ωB97M-V/SMD//B3LYP-D4 with no outer waters predicts that [Co(C₂H₆O₇P₂)(H₂O)₄]+ (solvent: water) (octahedral, singlet, ligand bound by 2 phosphoryl O, protonated at alcohol O and phosphoryl O ×2; ligand, in any protonation state: 1-hydroxyethane-1,1-diphosphonate) has a lowest Wiberg bond order from Co to the ligand's phosphoryl O of 0.42, a highest Wiberg bond order from Co to the ligand's phosphoryl O of 0.43, a lowest Co–O(H2O) WBI of 0.31 and a Co–H₂O Wiberg bond order (highest value) of 0.36.